Calculated properties

crystal; space group; functional; formation energy from the elements [eV per atom]; expt.
Ca3CoTc4O12 (calcium cobalt technetium oxide); No. 6; r2SCAN+U; -2.26; -
Sr2FeTcO6 (strontium iron technetium oxide); No. 12; r2SCAN meta-GGA; -2.39; -
cubic BaZrO3; Pm-3m; DFT (PBEsol); -3.38; formation enthalpy = -1769 kJ/mol (cubic, 298 K)
A-site-ordered perovskite LaCu3Mn4O12; -; DFT (PBE); -1.58; -